Computed values

According to mTASK, the (100) surface of AgTaO3 (space group P4/mbm) (11.0 Å film) has an electron affinity of 2.17 eV. At the r²SCAN level, a neutral Hg vacancy (V$_\text{Hg}$) in rhombohedral Hg$_2$NiTeO$_6$ (space group R$\bar{3}$) (periodic cell with 40 atoms) (remark: not the ground state) shows an average outward relaxation of the first-neighbor shell around the defect of 0.032 Å and a maximum host-atom displacement Δr$_{max}$ of 0.089 Å. At the r2SCAN+SOC level, Zn substituting for Al in Sc3RhAl3Si2 (space group P-62m) (1 in 9) shows a DOS within ~0.4 eV of E$_F$ of 0.302 states/eV per atom. According to HSE, a neutral C vacancy in SnSi3CGe3 (space group Pmm2) (32-atom cell) has a DOS within ~0.4 eV of E$_F$ of 0.167 states/eV per atom. At the HSEsol level, the (100) surface plane of orthorhombic Cu$_2$SiS$_3$ (space group Cmc2$_1$) (film thickness 5.4 Å) shows an electron affinity of 3.33 eV. According to r2SCAN+D3(BJ)-ATM, N on the O site (N$_\text{O}$) (site 4 of 4) in monoclinic Sc$_2$TaNbO$_8$ (space group C2) (sublattice concentration 1/32) (remark: doubtful: it includes the strain energy of another functional's geometry) has a ΔE$_{sub}$ of 5.41 eV. According to rVV10, a free-standing 2D crystal of hexagonal PbAt$_2$ (space group P6$_3$mc) (N = 2 layers) has a hole effective mass (harmonic mean over directions) of 0.901 mₑ. At the r²SCAN level, S substituting for Se (site 4 of 8) in Cd7HgSe8 (space group P3m1) (1 in 24) shows a unit-cell parameter a of 4.337 Å, a lattice parameter c of 28.29 Å, an average bond length at the dopant site (4 nearest neighbors) of 2.575 Å and a ΔV$_{atom}$/V$_{atom}$ of -0.513 %. At the r²SCAN level, Ta substituting for Ni in Ni2GeO4 (space group Fd-3m) (1 in 8) shows a unit-cell parameter a of 8.335 Å, an average bond length at the dopant site (6 nearest neighbors) of 2.063 Å and a ΔV$_{atom}$/V$_{atom}$ of 4.172 %. According to mTASK, the (110) surface of AuAgCu2 (space group Pmmm) (8.8 Å film) has a computed energy band gap of 0.00 eV. At the HSE level, cubic Ba$_4$FeBi$_3$O$_{12}$ (space group Im$\bar{3}$m) shows a highest spin moment of any atom of 4.088 Bohr magnetons. At the r²SCAN level, a neutral Li vacancy (next to 4 Li, 4 N and 2 V) in Li7VN4 (space group P42/nmc) (48-atom cell) shows an average outward relaxation of the first-neighbor shell around the defect of -0.050 Å and a maximum host-atom displacement Δr$_{max}$ of 0.200 Å. According to HSE, orthorhombic MgHg$_2$Se$_3$ (space group Imm2) has a computed minimum direct band gap of 0.926 eV. According to r²SCAN, Sc substituting for In (site 2 of 4) in In4GaAl3N8 (space group Pm) (1 in 8) has a unit-cell parameter a of 7.870 Å, a unit cell dimension b of 3.304 Å, a lattice parameter c of 7.949 Å, an average bond length at the dopant site (4 nearest neighbors) of 2.108 Å and a ΔV$_{atom}$/V$_{atom}$ of -0.493 %. According to GGA-PBEsol, Pd on the Co site (Pd$_\text{Co}$) (site 1 of 2) in monoclinic Fe$_5$Co$_3$B$_8$ (space group Cm) (sublattice concentration 1/6) has a DOS within ~0.4 eV of E$_F$ of 0.714 states/eV per atom, a spin polarization around the Fermi energy of -54.55 %, a total spin magnetic moment of the cell of 9.572 Bohr magnetons and a highest spin moment of any atom of 1.229 Bohr magnetons. According to r²SCAN, the (110) surface plane of tetragonal Ti$_2$VFe (space group P4/mmm) (film thickness 4.1 Å) has a computed energy band gap of 0.00 eV.